Calculated properties

LaCoGe3 in I4mm; r²SCAN; density of states at the Fermi level: 0.35 per eV per atom
SnPt6Ge in #123; r²SCAN; density of states at the Fermi level: 0.32 per eV per atom
Sn3PdLa in #107; r²SCAN; density of states at the Fermi level: 0.25 per eV per atom
TiNi14Al in P4/mmm; r²SCAN; density of states at the Fermi level: 1.08 per eV per atom
Sc6C2NSe3 in C2/m; r²SCAN; density of states at the Fermi level: 0.22 per eV per atom
TiPr3Sb5 in #193; r²SCAN+rVV10; density of states at the Fermi level: 0.35 per eV per atom
PtCo2Nb2 in #127; r²SCAN; density of states at the Fermi level: 0.45 per eV per atom
NiRuRh in Imm2; r²SCAN; density of states at the Fermi level: 0.99 per eV per atom
SnRuSc in #63; r²SCAN; density of states at the Fermi level: 0.52 per eV per atom
Al2Zn4Mg in #139; r²SCAN; density of states at the Fermi level: 0.27 per eV per atom
Sc6CP2 in #14; r²SCAN; density of states at the Fermi level: 0.52 per eV per atom
GaNi5Mg2B2 in #127; r²SCAN; density of states at the Fermi level: 0.62 per eV per atom
Dy in R-3m; r²SCAN; density of states at the Fermi level: 0.78 per eV per atom
Ni3Cu in Pmmm; r²SCAN; density of states at the Fermi level: 1.08 per eV per atom
cubic MnLaO3; r²SCAN+U; density of states at the Fermi level: 0.098 per eV per atom
AgPdCaBa in #160; r²SCAN; density of states at the Fermi level: 0.45 per eV per atom
AuMgBa2 in #123; r²SCAN; density of states at the Fermi level: 1.09 per eV per atom
Sn2FeY in #2; r²SCAN; density of states at the Fermi level: 0.27 per eV per atom
Y2Pt5Cu2Ga in P4/mbm; r²SCAN; density of states at the Fermi level: 0.25 per eV per atom
Cu2Pt8Sb in #12; r²SCAN; density of states at the Fermi level: 0.79 per eV per atom
Pd8Bi2Sb in C2/m; r²SCAN; density of states at the Fermi level: 0.42 per eV per atom
Bi5Se8 in #216; r²SCAN+rVV10; density of states at the Fermi level: 0.60 per eV per atom
HfNiSrS3 in #11; r²SCAN; density of states at the Fermi level: 0.14 per eV per atom
Ir5WSc2B2 in #127; r²SCAN; density of states at the Fermi level: 0.51 per eV per atom
Al8Pt3Ca3 in #12; r²SCAN; density of states at the Fermi level: 0.28 per eV per atom
Sn2PdSc in #123; r²SCAN; density of states at the Fermi level: 0.47 per eV per atom
InTiHfN in #164; r²SCAN; density of states at the Fermi level: 0.41 per eV per atom
Cr6YGe6 in #38; r²SCAN; density of states at the Fermi level: 0.32 per eV per atom
AuPd3B in #38; r²SCAN; density of states at the Fermi level: 0.33 per eV per atom
Zr6CO2N3 in #12; r²SCAN; density of states at the Fermi level: 0.36 per eV per atom
Cu6PtPd in #123; r²SCAN; density of states at the Fermi level: 0.38 per eV per atom
OsAmSr2O6 in #14; r²SCAN; density of states at the Fermi level: 0.029 per eV per atom